Computed values

Crystal & Functional & Remark & Result \\
\hline
chlorine interstitial defect in a-In-Zn-O, In/Zn = 1/5 & HSE06 hybrid DFT & a learned potential made the glass; not checked against measurements; a lower hop is often missed; one hop doesn't show how mobile it is & spread (standard deviation) across sites of the lowest one-hop diffusion barrier of Cl, charge -1 0.36 eV \\
F_O defect in a-In-Ga-Zn-O with a cation ratio of In:Ga:Zn = 1:3:2 & HISS & a learned potential made the glass; not checked against measurements; a lower hop is often missed; one hop doesn't show how mobile it is; the sites that gave a value needn't be typical & spread (standard deviation) across sites of the lowest one-hop diffusion barrier of F, charge +1 0.46 eV \\
an O vacancy holding two H in amorphous InGaZnO4 of low density (4.75 g/cm³) & HSE06 hybrid DFT & a learned potential made the glass; not checked against measurements; a larger cell would probably lower r2SCAN's barrier at some sites & site-to-site standard deviation of the lowest single-hop barrier from two metal-bound H atoms to one metal-bound H and a hydroxyl group in charge state 0 0.39 eV \\
interstitial H in a non-crystalline Ga-Sn-Zn mixed oxide (Ga:Sn:Zn = 1:2:4 by moles of metal) & HSE06 hybrid DFT & a learned potential made the glass; not checked against measurements & site-to-site standard deviation of the minimum single-hop proton migration barrier to another O, q = +1 0.29 eV; SD over sites of the lowest one-hop barrier, H moving among the metal atoms, q = -1 0.40 eV \\